Simulation summary

When Ge1 Si1 (Fmmm) (pressurized to 1 GPa) is calculated with M06-SX, the volume per atom is 22 Å^3/atom.

When Mn1 Pb1 Sc1 (P6_3/mmc) is calculated with HSE06 (remark: doubtful), the ΔH_f is -0.2 eV/atom.